According to ωB97X-D3(BJ), the gas-phase oxidative addition MoI4 + NH3 → MoH(NH2)I4 has a Hirshfeld charge on the Mo in the product of 0.46 e.
At the ωB97X-D3(BJ) level, the addition channel of the gas-phase MoO2F2 + H2 reaction leading to MoH(O)(OH)F2 shows a Hirshfeld charge on the Mo in the product of 0.98 e.
According to ωB97X-D3(BJ), the gas-phase reaction MoH2Cp2 + cyclo[OSiH2OSiH2OSiH2] → MoH(OSiH2OSiH2OSiH3)Cp2 (second reactant: a molecular model of a siloxane ring of three Si; surface modeled: silica) has a Hirshfeld charge on the Mo in the product of 0.51 e and a Hirshfeld charge on the Si at the reaction site in the product of 0.38 e.
At the ωB97X-D3(BJ) level, the insertion reaction MoOCl4 + SiCl2 → MoO(SiCl3)Cl3 in the gas phase shows a Hirshfeld charge on the Mo in the product of 0.70 e and a Hirshfeld charge on the Si in the product of 0.20 e.
According to ωB97X-D3(BJ), the addition channel of the gas-phase MoOCl4 + HCl reaction leading to Mo(OH)Cl5 has a Hirshfeld charge on the Mo in the product of 0.78 e.
At the ωB97X-D3(BJ) level, the addition channel of the gas-phase MoO2I2 + SiH4 reaction leading to MoH(O)(SiH3O)I2 shows a Hirshfeld charge on the Mo in the product of 0.71 e and a Hirshfeld charge on the Si in the product of 0.38 e.
According to ωB97X-D3(BJ), the addition channel of the gas-phase MoO2I2 + NH3 reaction leading to MoO(NH2)(OH)I2 has a Hirshfeld charge on the Mo in the product of 0.78 e.
At the ωB97X-D3(BJ) level, the gas-phase reaction Mo(CO)5 + Si(OH)(CH3)(OSiH3)2 → MoH(OSi(CH3)(OSiH3)2)(CO)5 (second reactant: a molecular model of a silanol beside a methyl; surface modeled: a low-k organosilicate) (remark: the product's new H bridges the metal and a ligand's carbon) shows a Hirshfeld charge on the Mo in the product of 0.35 e.